First-principles data

HSE06 (partly with r2SCAN force constants) + T-matrix and Boltzmann transport gives Fe_i in 4H-SiC (P6_3mc) (4H phase, neutral defect, spin moment 2 μ_B, defect density 1×10^20 cm^-3, orientationally averaged) (remark: the same calculation in r2SCAN missed its lab check; leaves out scattering by the defect's spin or reorientation; from a small supercell, whose images affect the defect strongly) a reduction of the lattice thermal conductivity at 300 K of 68 % and an added thermal resistivity at 300 K of 4.5 m K/kW.
PBEsol (partly with r2SCAN force constants) + T-matrix and Boltzmann transport gives Nb_Ge in zinc-blende GeSi (chemically ordered cell, 1E20 defects/cc, each of charge +1, Nb relaxes away from the substitutional site, carrier scattering of phonons omitted) (remark: the same calculation in r2SCAN missed its lab check on dopants that give free carriers; from a small supercell, whose images affect the defect strongly; the real, disordered material conducts heat much less well) a reduction of the lattice thermal conductivity at 300 K of 61 % and an added thermal resistivity at 300 K of 15 m K/kW.